Q: What does rev-vdW-DF2 give for the reaction Al(N(CH3)2)2I* → Al(N(CH3)2)2* + I* on Al-terminated θ-CuAl2(001)?
A: The transition-state Al–I bond length for the bond being broken is 3.21 angstrom, the TS imaginary mode frequency with a frozen slab (absolute value) is 18 cm⁻¹ and the ZPVE correction to the forward barrier height is -0.02 eV.